Calculated properties

PET-OMat-S (machine-learned potential) gives rhombohedral Na$_{2}$SrPbCl$_{6}$ (R3) (remark: without LO-TO splitting) a maximum zone-center phonon frequency (no LO-TO splitting) of 214 cm^-1.
r²SCAN gives trigonal Pd$_{2}$Zn$_{3}$ (P$\bar{3}$m1) (remark: without LO-TO splitting) a maximum zone-center phonon frequency (no LO-TO splitting) of 219 cm^-1.
MACE-MPA-0 (machine-learned potential) predicts that tetragonal TaPd$_{2}$Zn (P4/mmm) (remark: without LO-TO splitting) has a maximum zone-center phonon frequency (no LO-TO splitting) of 180 cm^-1.
WC predicts that Sc2RuNi (Fm-3m) (remark: without LO-TO splitting) has a maximum zone-center phonon frequency (no LO-TO splitting) of 271 cm^-1.